First-principles data

tungsten disulphide, two-dimensional (2D) nanosheet, two monolayers stacked with a 180° twist, sulfur above tungsten
functional: r2SCAN+rVV10
electron affinity (EA): 3.98 eV